DFT results

crystal; space group; system; method; remark; result
Na2CaRuCl8; P2/m, no. 10; -; r²SCAN+rVV10 shifted to the HSE06 gap; -; direct-transition absorption coefficient α(589 nm) 10 per μm
Y2Co3Ga5; Ibam, no. 72; -; r²SCAN+SOC; -; "magneto-crystalline anisotropy energy density K_MCA 0.42 MJ/m³; magnetic anisotropy energy (MAE) 0.14 meV per magnetic atom"
Mn2Co2Ir2AlSi; P-4m2, no. 115; -; r²SCAN+SOC; -; orbital moment μL of Al with magnetisation parallel to [110] 0.005 μB
Ca3IrZn3; C2/m, no. 12; -; r²SCAN; -; "principal component of the electric field gradient at the iridium site -10.9 ×10²¹ V/m²; η of the EFG at Ir 0.00; absolute value of the nuclear quadrupole coupling constant of iridium 215 MHz; highest Ir NQR frequency 108 MHz"
P21 Te2O5(001) on F-43m BP(110); -; -; r²SCAN+rVV10 with HSE06 band edges; -; "VBO (Te2O5 − BP) -2.32 eV; CBO (Te2O5 − BP) -0.94 eV"
MnNi4Cu; P21/m, no. 11; -; r²SCAN+SOC; -; "Mn orbital magnetic moment (spin quantization axis along [1 0 0.03]) 0.014 μB; Cu orbital magnetic moment (spin quantization axis along [1 0 0.03]) 0.005 μB; Mn orbital magnetic moment (spin quantization axis along b) 0.017 μB"
CaCuAs; P63/mmc, no. 194; Ca self-interstitial (Ca_i); r²SCAN with HSE06 band edges; further charges may be stable; "(+2/+1) level relative to the valence band maximum 0.24 eV; (+2/+1) level's depth below the conduction band minimum 0.28 eV; (+1/0) level relative to the valence band maximum 0.43 eV; (+1/0) level's depth below the conduction band minimum 0.09 eV"
Bi2Ge2S5; P-3m1, no. 164; -; HSE06+SOC; -; undoped thermopower at 900 K with ∇T along a -49 μV K⁻¹
YZnPO; R-3m, no. 166; -; HSE06+SOC; -; Seebeck coefficient S of the undoped material at 900 K 36 μV K⁻¹
FePd6Sn; P4/mmm, no. 123; -; r²SCAN+SOC; -; "local orbital moment on Fe for spin quantisation along the c axis 0.062 μB; orbital contribution to the Fe magnetic moment with spins oriented along the a axis 0.062 μB"
KHC3O2; P21/c, no. 14; temp. 300 K; r²SCAN; -; "four-phonon percentage of the total scattering rate of heat-carrying phonons 14; 100 × κC/(κP + κC) 19"
Cu3TiO4; C2/m, no. 12; -; r²SCAN+U; -; "per-atom electron population of the occupied Cu(3d) states 9.5; centre of gravity of the occupied Cu 3d states with respect to the top of the valence band -2.73 eV; per-atom electron population of the occupied Ti(3d) states 1.9; centre of gravity of the occupied Ti 3d states with respect to the top of the valence band -4.49 eV; per-atom electron population of the occupied O(2p) states 5.1; centre of gravity of the occupied O 2p states with respect to the top of the valence band -4.02 eV"
Y2ScAu2; P4/mbm, no. 127; -; r²SCAN; -; "principal component of the electric field gradient at the gold site 25.6 ×10²¹ V/m²; η of the EFG at Au 0.00; absolute value of the nuclear quadrupole coupling constant of gold 338 MHz; highest Au NQR frequency 169 MHz"
Bi2TeI; R-3m, no. 166; electron transport; HSE06+SOC; -; "max. power factor/τ (T = 300 K) 1.2 ×10¹⁰ W/(m K² s); max. power factor/τ (T = 600 K) 4.2 ×10¹⁰ W/(m K² s); max. power factor/τ (T = 900 K) 8.4 ×10¹⁰ W/(m K² s)"
rhombohedral BaTiO3(11-20)/KCuO2(110) stack; -; -; r²SCAN+rVV10; -; interfacial dipole 1.95 eV
ZrCo2Ni4; I4/mmm; -; r²SCAN+SOC; -; "magneto-crystalline anisotropy energy density K_MCA -0.41 MJ/m³; magnetic anisotropy energy (MAE) -0.11 meV per magnetic atom"